First-principles data

When Na2LaYF8 (I-4m2) is calculated with r²SCAN, the 2p orbital population per F atom (occupied states) is 5.6 and the fluorine 2p band centre (filled states only, valence band top at zero) is -1.25 eV.
When Ba2SrHf2O7 (I4/mmm) is calculated with r²SCAN shifted to the HSE06 gap, the refractive index at 589 nm (E ⊥ c) is 1.99 and the refractive index along the c axis at 589 nm is 2.01.
We ran r²SCAN on Ca₃MnAl₃Si₂ (#189) and found that its 450 nm reflectance is 51 %, its 550 nm reflectance is 53 %, its 633 nm reflectance is 48 % and its 650 nm reflectance is 47 %.
When La₆C₂NSe₃ (#12) is calculated with r²SCAN (remark: metallic, and in good metals electrons carry most of the heat), the K/G is 1.89, the longitudinal sound velocity v_L is 4.87 km s⁻¹, the shear sound velocity is 2.71 km s⁻¹, the average sound velocity is 3.02 km s⁻¹, the Θ_D is 311 K and the minimum lattice contribution to the thermal conductivity is 0.68 W/m·K.